DFT results

Task: estimate the DFT (r2SCAN) result for Zn4NiSe5 (P1).
Answer: energy above hull 44 meV/atom, cohesive energy 3.02 eV/atom and density 5.32 g/cm³

Q: What does DFT (r2SCAN) give for Sc4RhGa3 (#25)?
A: The absorption of a small sphere in water (400 to 700 nm) is 19 μm²/μm³ and the absorption of a small sphere in water (700 to 1350 nm) is 5.7 μm²/μm³.

Task: estimate the DFT (r2SCAN) result for Nb14MoAl (#123).
Answer: reflectance (450 nm) 56 %, reflectance (550 nm) 58 %, reflectance (633 nm) 66 % and reflectance (650 nm) 67 %

Q: What does r²SCAN with spin–orbit coupling give for K3NaMo2O8 (P-3m1)?
A: The valence spin splitting is 0.00 meV, the valence spin splitting coefficient α is 0.00 eV Å, the conduction spin splitting is 0.00 meV and the conduction spin splitting coefficient α is 0.00 eV Å.

Task: estimate the hybrid DFT (HSE06) result for rhenium tetraphosphide (#61).
Answer: calculated band gap 1.4 eV

Q: What does r²SCAN+U+rVV10 give for KCoBr2F (#11)?
A: The mean Bader charge (K) is 0.87 e, the mean Bader charge (Co) is 1.23 e, the mean Bader charge (Br) is -0.65 e and the mean Bader charge (F) is -0.81 e.

Task: estimate the r²SCAN+U shifted to the HSE06 gap result for BaLuCuFeO5 (#99).
Answer: refractive index at long wavelengths 2.19, electronic permittivity 4.79, refractive index at 589 nm 2.31, birefringence at long wavelengths 0.249, birefringence at 589 nm 0.358 and Abbe number 11

Task: estimate the DFT (r2SCAN) result for BaSr4Ni (#15).
Answer: formation energy 0.0 eV/atom

Q: What does DFT (r2SCAN) give for CaNbN2 (R-3m)?
A: The quadrupole coupling size (Nb) is 20.4 MHz, the highest NQR line (Nb) is 3.40 MHz, the field gradient Vzz (N) is -0.63 ×10²¹ V/m², the field gradient's asymmetry (N) is 0.00, the quadrupole coupling size (N) is 0.309 MHz and the highest NQR line (N) is 0.232 MHz.

Task: estimate the DFT (r2SCAN) result for TiVMn (#74) (remark: metallic, and in good metals electrons carry most of the heat).
Answer: bulk over shear modulus 1.54, longitudinal sound speed 5.89 km/s, transverse sound speed 3.48 km/s, mean sound speed 3.85 km/s, Debye temperature 472 K and minimum lattice thermal conductivity 1.2 W/(m K)

Task: estimate the DFT (r2SCAN) result for Ta6Ru5Rh (#12).
Answer: elastic constant (C46) 13.2 GPa

Q: What does DFT (r2SCAN) give for Sr2Rh4Sn3 (#64)?
A: The nearest neighbours (Rh–Sn) is 2.63 Å and the nearest neighbours (Sr–Rh) is 2.98 Å.